DFT results

| Crystal | Case | Theory | E<sub>vac</sub> − E<sub>F</sub> [eV] |
|---|---|---|---|
| In3 Sc1 Zr3 | (0001)-oriented film, thickness ≈ 12 Å, indices referred to the ordered cell, Ga substituted for the outermost In | r²SCAN | 3.82 |